crystal, symmetry, experiment, method, calculated band-gap energy [eV]
Mn2I5Br, Pm, -, HSE06, 0.23
triclinic C13H20ClN3O2, "P-1, triclinic", -, HSE06, 3.97
HgNi2I6, P-31m, -, HSE06, 2.23
rhombohedral Sr3GeN3, "R-3, rhombohedral", -, HSE06, 0.79
rhombohedral Cu9S5, -, -, r2SCAN, 0.00
monoclinic CaGeS2, "P2_1/m, monoclinic", -, HSE06, 1.49
Tl4MnIn3S8, R-3m, -, HSE06, 0.00
beta-bismuth tetratitanate, -, "Bi2Ti4O11 (monoclinic, C2/c): optical gap = 3.24 eV (powder, UV-Vis diffuse reflectance)", GW (G0W0@r²SCAN), 3.76